Calculated properties

InSn2F5 [P-1] | r²SCAN | magnetic moment 0.00 Bohr magnetons per atom